Calculated properties

crystal	space group	method	result
BaSrCaZn3	Amm2	r2SCAN meta-GGA	density 3.97 g/cm³; energy above competing phases 41 meV/atom; cohesive energy 1.91 eV/atom; states at Fermi level 0.89 per eV per atom
AgLaMn2O6	Imma	DFT (PBE)	density 6.05 g/cm³; cohesive energy 5.08 eV/atom
CsOsTeO6	P4_122	r²SCAN+rVV10	density 6.89 g/cm³; cohesive energy 4.60 eV/atom
NbFeCoGe	F-43m	r2SCAN meta-GGA	density 8.99 g/cm³; cohesive energy 5.09 eV/atom; states at Fermi level 0.218 per eV per atom